When the ligand transfer O* + Hacnac → O-H* + acnac* (acnac = 4-iminopent-2-en-2-olate), which hands acnac to a top Al atom (originally bonded to 3 O) on Al₂O₃(0001) (α phase, bare surface) (periodic surface cell, 1.37 nm² in area) is calculated with ωB97M-V//r²SCAN+rVV10 (remark: not checked against measurements), the adsorption energy before reaction (negative if bound) is -2.55 eV, the reaction energy (from the separated reactants to the product) is -2.94 eV and the reaction energy (from the separated reactants to the product, in the surface's lowest form found) is -3.14 eV.
When the recoil ejection of Hf from the surface of monoclinic HfO₂(1̄11), OH-terminated with 2.3 terminal and 2.3 bridging groups per nm², where Cl substitutes for OH at 3.1 per nm² (Hf launched straight out along the surface normal, 5×Hf-O + 2×Hf-Cl bonds, 1.83 Å under the highest atom, A = 1.31 nm², T = 0 K) is calculated with r²SCAN molecular dynamics (remark: not checked against measurements; may be off, as the trajectory didn't conserve energy well; it passes close to another atom; from the kinematics of one elastic head-on hit from behind, so not a sputtering threshold), the minimum He ion energy to give the threshold recoil is 230 eV, the minimum Ne ion energy to give the threshold recoil is 54.1 eV, the minimum Ar ion energy to give the threshold recoil is 33.0 eV, the minimum Kr ion energy to give the threshold recoil is 22.7 eV, the minimum Xe ion energy to give the threshold recoil is 20.2 eV and the minimum electron energy to give the threshold recoil is 869 keV.
We ran rev-vdW-DF2 on the band of the symmetric Ge-O stretch of OH bonded to Ge (one mode per cell) at the reacting site before the step Ge-O-H* + HfCl4 → Ge-O-HfCl3* + HCl (earlier: GeCl4 binds at O-H and loses Cl as HCl, then H2O replaces the grafted group's Cl with OH, releasing HCl (three times)) on α-cristobalite SiO₂(101) surface with 4.9 single silanol groups per nm² (computational cell 1.6 nm² in area) (remark: not checked against measurements; less sure, as it couples to atoms that were held) and found that its infrared intensity (per cell, field normal to the surface) is 1.6 km/mol.
When the recoil ejection of AlF from the surface of (110)-oriented aluminum with 6.7 × 10¹⁴ fluorine atoms/cm² added to its bare surface (0.90 nm² cell, 0 K, initial velocity along the outward normal given to the whole AlF unit, which is anchored by 4 Al-F bonds and whose Al sits 1.64 Å below the top atom) is calculated with r²SCAN+rVV10 on r²SCAN geometries (remark: the same calculation in r2SCAN missed its lab check on differences between elements' cohesive energies), the frozen-atom removal energy (to take neutral AlF far away with every atom frozen) is 6.88 eV.
We ran RPBE//r²SCAN+rVV10 on bare Ru(101̄0) following iodine adsorption, 8.7 × 10¹⁴ cm⁻² I added (periodic surface cell, 0.92 nm² in area) (remark: its electronic state is in doubt; r2SCAN+rVV10 missed its lab check on level shifts; r2SCAN+rVV10's magnetism here may be an artefact) and found that its work function is 4.65 eV and its change in work function from the unmodified surface is 0.08 eV.
We ran r²SCAN ΔSCF on HSE06 geometries on a Si atom (bonded to 1 H at 1.51 Å, 3 O at 1.66 to 1.76 Å and 1 N at 1.92 Å; bonded to the added H; 2.0 Å into the amorphous SiO2 from the interface at the Si face (0001) of 4H-SiC) at interstitial H (charge -1; 3.1 Å into the amorphous SiO2 from the interface at the Si face (0001) of 4H-SiC) in a stack of nitrided SiO2 on the polar faces of 4H-SiC (remark: atoms' shifts narrowly missed their lab check; one small model of the interface; the frozen core made Si's shifts 12% too large in test molecules; includes this model's interface dipole) and found that its core-level Si 2p binding-energy shift (relative to the mean line inside the 4H-SiC without the defect) is 0.48 eV.
We ran HSE06 on r²SCAN geometries on an O atom (bonded to 1 Ga and 2 Zn at 1.90 to 1.91 Å) in amorphous ternary oxide containing gallium and zinc in a mole ratio of 2 to 1 (sample 6, generated by quenching, no defect introduced) (remark: such values missed their lab check; a learned potential made the glass) and found that its quadrupole coupling C_Q of ¹⁷O is 5.77 MHz.
When Si–Sb bond cleavage in SiF₃–SbH₂ (cluster model of Sb-doped Si) by aqueous HF₂⁻ (3 additional explicit H₂O, etchant at 1 mol L⁻¹, associative reaction path) is calculated with PBE0-D3(BJ)/SMD//B3LYP-D4 (remark: this method missed its lab check), the Gibbs energy barrier at 25 °C (largest rise from the reactants or any minimum reached first) is 34.3 kJ/mol and the log10 of the Eyring rate per bond in s⁻¹ (25 °C, 1 mol/L of etchant) is 6.8.